DFT results

With harmonic transition-state theory on r²SCAN+rVV10//rev-vdW-DF2, we obtain for SiFI₂(ads) → SiI₂(ads) + F(ads) on CoSi₂(110) with mixed Co/Si termination (remark: the same calculation in rev-vdW-DF2 missed its lab check on barriers) a log10 of the forward rate constant in s⁻¹ (200 °C) of 3.3, a log10 of the forward rate constant in s⁻¹ (300 °C) of 4.9 and a log10 of the forward rate constant in s⁻¹ (400 °C) of 6.0. With harmonic transition-state theory on rev-vdW-DF2, we obtain for the reaction Rh(EtCp)(cod)* + O* → Rh(cyclo[C(CHCH3)CHCHCHCH])(cod)* + OH* on Rh(211) precovered with 7.9 O per nm² (1.78 nm² cell, cod: 1,5-cyclooctadiene) (remark: this method missed its lab check on clean surfaces' barriers; the layer rearranges into a higher form than its reference, and a lower one may exist; may be too fast, as any rise to the separated fragments isn't counted) a log10 of the forward rate constant in s⁻¹ (200 °C, per site at unit coverages) of -1.3, a log10 of the forward rate constant in s⁻¹ (300 °C, per site at unit coverages) of 1.0 and a log10 of the forward rate constant in s⁻¹ (400 °C, per site at unit coverages) of 2.6. Calculations on the reaction AlCl* + H* → Al* + HCl* on Al/Cu-terminated θ-CuAl2(101) with harmonic transition-state theory on r²SCAN+rVV10//rev-vdW-DF2 (remark: the same calculation in rev-vdW-DF2 missed its lab check on barriers) yield a log10 of the forward rate constant in s⁻¹ (200 °C, per site at unit coverages) of -7.1, a log10 of the forward rate constant in s⁻¹ (300 °C, per site at unit coverages) of -3.5, a log10 of the forward rate constant in s⁻¹ (400 °C, per site at unit coverages) of -1.0 and a log10 of the backward rate constant in s⁻¹ (300 °C, per site at unit coverages) of 10.9. Calculations on *Al(CH₂CHCH₂)(C₂H₅)₂ → *Al(CH₂CHCH₂)(C₂H₅) + *C₂H₅ on the Al-terminated (100) facet of NiAl with harmonic transition-state theory on optB88-vdW//rev-vdW-DF2 (remark: the same calculation in rev-vdW-DF2 missed its lab check on barriers) yield a log10 of the forward rate constant in s⁻¹ (200 °C) of 7.7, a log10 of the forward rate constant in s⁻¹ (300 °C) of 8.7, a log10 of the forward rate constant in s⁻¹ (400 °C) of 9.4, a log10 of the backward rate constant in s⁻¹ (300 °C, per site at unit coverages) of 1.8 and a log10 of the reaction probability per collision from the gas (300 °C) of 0.0. Calculations on *Al(CH₃)₂Cl → *Al(CH₃)Cl + *CH₃ on Al₃Sc(111) (Al/Sc-terminated, Sc precoverage 10.3 nm⁻²) (surface cell area 1.16 nm²) with harmonic transition-state theory on RPBE//rev-vdW-DF2 (remark: the surface itself rearranges; the program warned about an electronic state; an adsorbed state may be short-lived; it may split as it lands; the barrier may be too high, as the path starts above the reactants' lowest state; may be too fast, as any rise to the separated fragments isn't counted) yield a log10 of the forward rate constant in s⁻¹ (200 °C) of 3.1, a log10 of the forward rate constant in s⁻¹ (300 °C) of 4.9 and a log10 of the forward rate constant in s⁻¹ (400 °C) of 6.2. Calculations on the reaction OCFO* → CFO* + O* on Ir(100) with harmonic transition-state theory on optB88-vdW//rev-vdW-DF2 (remark: the same calculation in rev-vdW-DF2 missed its lab check on barriers) yield a log10 of the forward rate constant in s⁻¹ (200 °C) of 5.1, a log10 of the forward rate constant in s⁻¹ (300 °C) of 6.3, a log10 of the forward rate constant in s⁻¹ (400 °C) of 7.2 and a log10 of the backward rate constant in s⁻¹ (300 °C, per site at unit coverages) of 6.2. Calculations on the surface reaction Ni(CO)₄(ad) → Ni(CO)₃(ad) + CO(ad) on Si-terminated NiSi₂(111) after deposition of 15.6 Si atoms/nm² (surface cell area 1.15 nm²) with harmonic transition-state theory on optB88-vdW//rev-vdW-DF2 (remark: the same calculation in rev-vdW-DF2 missed its lab check on clean surfaces' barriers) yield a log10 of the forward rate constant in s⁻¹ (200 °C) of 4.9, a log10 of the forward rate constant in s⁻¹ (300 °C) of 6.0, a log10 of the forward rate constant in s⁻¹ (400 °C) of 6.9, a log10 of the backward rate constant in s⁻¹ (300 °C, per site at unit coverages) of 4.7 and a log10 of the reaction probability per collision from the gas (300 °C) of -6.6. Calculations on the reaction HfCpCl* → Hf(Cp)* + Cl* on Hf/N-terminated HfN(100) with harmonic transition-state theory on r²SCAN+rVV10//rev-vdW-DF2 (remark: the same calculation in rev-vdW-DF2 missed its lab check on barriers) yield a log10 of the forward rate constant in s⁻¹ (200 °C) of 0.7, a log10 of the forward rate constant in s⁻¹ (300 °C) of 2.9, a log10 of the forward rate constant in s⁻¹ (400 °C) of 4.4 and a log10 of the backward rate constant in s⁻¹ (300 °C, per site at unit coverages) of 7.7.